Calculated properties

Calculations on P [P-3m1, #164] with r²SCAN+rVV10 and r²SCAN yield a total infrared intensity of 0.00 km/mol. Calculations on Bi4SiTe7 [P-3m1] with r²SCAN+rVV10 and r²SCAN yield a total infrared intensity of 11630 km/mol and a highest polar longitudinal frequency of 225 cm-1. Calculations on lonsdaleite Si with r²SCAN yield a total infrared intensity of 0.00 km/mol. Calculations on TiVO4 [I41md] with r²SCAN+U and HSE06 yield a total infrared intensity of 15743 km/mol and a highest polar longitudinal frequency of 868 cm-1.